Calculated properties

MnReF6 (P2/c) | r²SCAN+U | volume 13.9 Å³/atom
CoAgF5 (C2/c) | r²SCAN+U | largest altermagnetic splitting 0.11 eV | mean altermagnetic splitting 0.021 eV | lead of the best altermagnetic order over the best other 12.7 meV per magnetic atom
CaSO4 (P213) | r2SCAN meta-GGA | bulk modulus 45 GPa; vs experiment: CaSO4 (anhydrite, Cmcm): bulk modulus = 56.1 GPa (isotropic polycrystal average)
Fe3Mn2Ge (P63/mmc), (11-21) surface plane | r2SCAN meta-GGA | surface energy 1.78 J/m2
CuNi2Li6N3 (C2/m) | r2SCAN meta-GGA | largest atomic moment 0.65 μB | magnetisation 0.00 T | size of the spin polarisation at Fermi level 0.00 % | lead of parallel spins over the best other order -17 meV per magnetic atom
TlKBr4 (Pnma), (111) surface plane | r²SCAN+rVV10 | surface energy 0.17 J/m2
VSnMnO6 (P21/c) | r²SCAN+U (remark: the magnetic order is undecided) | net magnetic moment 0.44 μB/atom
GaInNi2O5 (P21/c) | r²SCAN+U | net magnetic moment 0.00 μB/atom
RuCoBO5 (P4/nmm) | r²SCAN+U | formation energy -1.50 eV/atom
PtNi3Fe4Si16 (I4/mmm) | r2SCAN meta-GGA | bulk modulus 187 GPa
Be3N2 (Ia-3) | diffusion Monte Carlo on cohesion (with LDA's fixed nodes, against r²SCAN) | correction by diffusion Monte Carlo to the cohesive energy -0.27 eV per atom
Co2V2Ti3B12 (Immm) | r2SCAN meta-GGA | shear modulus 239 GPa | Young's modulus 559 GPa
Al2RhFe (I4/mmm), (101) surface plane | r2SCAN meta-GGA | surface energy 2.14 J/m2
NbLuO3 (Pbcm) | r2SCAN meta-GGA | net magnetic moment 0.00 μB/atom
ordered Ba0.4Sr0.6O (Cmcm) | r2SCAN meta-GGA | theoretical band gap 3.40 eV
VScF6 (Fm-3m) | r²SCAN+U | net magnetic moment 0.00 μB/atom
TaSiN3 (Pc) | r2SCAN meta-GGA | formation energy -1.18 eV/atom
IrNbAlTe5 (P1) | r²SCAN+rVV10 | density 6.89 g/cm³ | energy above competing phases 76 meV/atom | cohesive energy 4.26 eV/atom | states at Fermi level 0.09 per eV per atom
MoSnMg2Se6 (P-1) | r²SCAN+rVV10 | formation energy -0.87 eV/atom
V2NbO6 (Cc) | r²SCAN+U | theoretical least direct gap 0.43 eV
YCo4Si (P-6m2) | r2SCAN meta-GGA | theoretical band gap 0.00 eV
CoMn2Si3 (Pnma) | r2SCAN meta-GGA | volume 12.5 Å³/atom
AgMg2P2O8 (P-1) | r2SCAN meta-GGA (remark: the magnetic order is undecided) | largest atomic moment 0.48 μB | magnetisation 0.00 T | lead of parallel spins over the best other order -1 meV per magnetic atom
MnInO5As (Cc) | r²SCAN+U+rVV10 | largest atomic moment 4.19 μB | magnetisation 0.00 T | lead of parallel spins over the best other order -14 meV per magnetic atom